formula	symmetry	observed	functional	result
Ba$_{3}$Nb$_{3}$O$_{6}$(BO$_{3}$)$_{2}$	P$\bar{6}$2m	-	r2SCAN meta-GGA	mass density 5.39 g/cc; energy above the convex hull of competing phases 64 meV atom⁻¹; E$_{coh}$ 6.54 eV atom⁻¹; N(E$_{F}$) 0.10 per eV per atom
SrLaZnTl	F$\bar{4}$3m	-	r2SCAN meta-GGA	mass density 6.81 g/cc; E$_{coh}$ 2.71 eV atom⁻¹; N(E$_{F}$) 0.395 per eV per atom
Sc$_{3}$Zr$_{5}$N	P3m1	-	r2SCAN meta-GGA	mass density 5.19 g/cc; energy above the convex hull of competing phases 75 meV atom⁻¹; E$_{coh}$ 5.45 eV atom⁻¹; N(E$_{F}$) 0.86 per eV per atom
Ca$_{3}$Sc$_{4}$O$_{8}$	R$\bar{3}$m	-	r2SCAN meta-GGA	mass density 3.75 g/cc; energy above the convex hull of competing phases 87 meV atom⁻¹; E$_{coh}$ 6.36 eV atom⁻¹; N(E$_{F}$) 0.24 per eV per atom
trigonal YOF	-	density = 5.23 g/cm³ (rhombohedral, powder, X-ray density, X-ray diffraction)	r2SCAN meta-GGA	mass density 5.23 g/cc; energy above the convex hull of competing phases -28 meV atom⁻¹; E$_{coh}$ 6.82 eV atom⁻¹
Ta$_{3}$Bi$_{13}$H$_{4}$	Pmma	-	r2SCAN meta-GGA	mass density 10.35 g/cc; energy above the convex hull of competing phases 86 meV atom⁻¹; E$_{coh}$ 3.12 eV atom⁻¹; N(E$_{F}$) 0.23 per eV per atom
TiSe$_{2}$	P6$_{3}$/mmc	TiSe2 (hexagonal, P-3m1): density = 5.26 g/cm³	r²SCAN+D4	mass density 5.00 g/cc; energy above the convex hull of competing phases 135 meV atom⁻¹; N(E$_{F}$) 0.08 per eV per atom
Ru2TiGe	Fm-3m	-	r²SCAN+rVV10	mass density 9.81 g/cc; energy above the convex hull of competing phases -217 meV atom⁻¹; E$_{coh}$ 6.37 eV atom⁻¹